First-principles data

PBE0-D3(BJ) on r²SCAN+rVV10 geometries predicts that the reaction Si-C + HBr → Si-Br + H-C of one molecule with one Si-C bond in hydrogenated amorphous silicon carbide (SiC:H) with 42% H (modelled as Si40C44H60) (at one 1.92 Å bond picked as typical, with the attacked Si bonded to 4 C, and the leaving C to 2 H and 2 Si at angles of 103°, 109° and 120° to the bond) (remark: not checked against measurements; the glass is a bond-switching model) has a relative energy ΔE of the reactant complex (free gas + empty glass = 0) of 2.74 eV.

rev-vdW-DF2 on r²SCAN+rVV10 geometries gives the reaction Si-C + HBr → Si-Br + H-C of one molecule with one Si-C bond in amorphous silicon oxycarbide with 9% C and no H (modelled as Si42C10O64) (at one 1.89 Å bond picked as typical, with the attacked Si bonded to 2 O and 2 C, and the leaving C to 4 Si at angles of 82°, 112° and 120° to the bond) (remark: not checked against measurements; the glass is a bond-switching model) a relative energy ΔE of the reactant complex (free gas + empty glass = 0) of -0.43 eV.

rev-vdW-DF2 on r²SCAN+rVV10 geometries gives the reaction Si-O + NH3 → Si-NH2 + H-O of one molecule with one Si-O bond in ZrSiO<sub>4</sub> glass (at one 1.64 Å bond picked as typical, with the attacked Si bonded to 4 O, and the leaving O to 2 Si at an angle of 120° to the bond) (remark: not checked against measurements; a learned potential made the glass; other bonds change too; the search is unsure in glasses with a metal) a relative energy ΔE of the reactant complex (free gas + empty glass = 0) of -0.42 eV.

r²SCAN on r²SCAN+rVV10 geometries gives the reaction Si-O + NH3 → Si-NH2 + H-O of one molecule with one Si-O bond in amorphous SiO_x (x = 1.5) in a supercell of composition Si<sub>44</sub>O<sub>66</sub> (at one 1.61 Å bond picked as typical, with the attacked Si bonded to 4 O, and the leaving O to 2 Si at an angle of 165° to the bond) (remark: not checked against measurements; the glass is a bond-switching model; other bonds change too) a relative energy ΔE of the reactant complex (free gas + empty glass = 0) of -0.36 eV.

PBE0-D3(BJ) on r²SCAN+rVV10 geometries predicts that the reaction Si-N + CH3OH → Si-OCH3 + H-N of one molecule with one Si-N bond in Si<sub>2</sub>N<sub>2</sub>O glass (at one 1.69 Å bond picked as typical, with the attacked Si bonded to 1 O and 3 N, and the leaving N to 3 Si at angles of 90° and 156° to the bond) (remark: not checked against measurements; a learned potential made the glass; other bonds change too) has a relative energy ΔE of the reactant complex (free gas + empty glass = 0) of 1.29 eV.

PBE0-D3(BJ) on r²SCAN+rVV10 geometries gives the reaction As-As + HF → As-F + H-As of one molecule with one As-As bond in As<sub>2</sub>Se<sub>3</sub> glass (at one 2.51 Å bond picked as typical, with the attacked As bonded to 2 Se and 1 As, and the leaving As to 2 Se and 1 As at angles of 94° and 101° to the bond) (remark: not checked against measurements; a learned potential made the glass) a relative energy ΔE of the reactant complex (free gas + empty glass = 0) of -0.20 eV.

PBE0-D3(BJ) on r²SCAN+rVV10 geometries gives the reaction Ti-O + CH3OH → Ti-OCH3 + H-O of one molecule with one Ti-O bond in TiO<sub>2</sub> glass (at one 1.84 Å bond picked for a low transition state, with the attacked Ti bonded to 6 O, and the leaving O to 2 Ti at an angle of 101° to the bond) (remark: not checked against measurements; a learned potential made the glass; other bonds change too; the search is unsure in glasses with a metal; includes a lasting rearrangement of the glass) a relative energy ΔE of the reactant complex (free gas + empty glass = 0) of -0.08 eV.

r²SCAN+rVV10 predicts that the reaction Si-O + HCl → Si-Cl + H-O of one molecule with one Si-O bond in amorphous SiOₓ with x = 1.75 (modelled as Si40O70) (at one 1.65 Å bond picked for a low transition state, with the attacked Si bonded to 3 O and 1 Si, and the leaving O to 2 Si at an angle of 146° to the bond) (remark: not checked against measurements; the glass is a bond-switching model) has a relative energy ΔE of the reactant complex (free gas + empty glass = 0) of -0.49 eV.

PBE0-D3(BJ) on r²SCAN+rVV10 geometries predicts that the reaction Ga-O + CH3OH → Ga-OCH3 + H-O of one molecule with one Ga-O bond in InGaZnO<sub>4</sub> glass (at one 1.91 Å bond picked for a low transition state, with the attacked Ga bonded to 5 O, and the leaving O to 2 Ga and 1 In at angles of 104° and 105° to the bond) (remark: not checked against measurements; a learned potential made the glass; other bonds change too; the search is unsure in glasses with a metal) has a relative energy ΔE of the reactant complex (free gas + empty glass = 0) of 0.48 eV.

rev-vdW-DF2 on r²SCAN+rVV10 geometries predicts that the reaction Hf-O + H2S → Hf-SH + H-O of one molecule with one Hf-O bond in HfSiO<sub>4</sub> glass (at one 1.97 Å bond picked for a low product, with the attacked Hf bonded to 6 O, and the leaving O to 2 Hf at an angle of 107° to the bond) (remark: not checked against measurements; a learned potential made the glass; other bonds change too; the search is unsure in glasses with a metal) has a relative energy ΔE of the reactant complex (free gas + empty glass = 0) of -0.85 eV.

r²SCAN on r²SCAN+rVV10 geometries gives the reaction Ge-Ge + H2O → Ge-OH + H-Ge of one molecule with one Ge-Ge bond in GeSe glass (at one 2.56 Å bond picked as typical, with the attacked Ge bonded to 1 Se and 2 Ge, and the leaving Ge to 1 Se and 3 Ge at angles of 98°, 128° and 132° to the bond) (remark: not checked against measurements; a learned potential made the glass; other bonds change too; includes a lasting rearrangement of the glass) a relative energy ΔE of the reactant complex (free gas + empty glass = 0) of 0.10 eV.

r²SCAN on r²SCAN+rVV10 geometries gives the reaction Si-CH3 + H2S → Si-SH + CH4 of one molecule with one Si-CH3 bond in organosilicate glass (SiCOH) with one methyl group to three Si (modelled as Si30C10O55H30) (at one 1.84 Å bond picked for a low product, with the attacked Si bonded to 3 O and 1 C, and the leaving C to 3 H and 1 Si at angles of 110°, 111° and 112° to the bond) (remark: not checked against measurements; the glass is a bond-switching model) a relative energy ΔE of the reactant complex (free gas + empty glass = 0) of -0.22 eV.